titanium ruthenium nickel antimonide Ti₂RuNiSb₂ (I4̄2d) by HSE06 → formation energy -0.79 eV atom⁻¹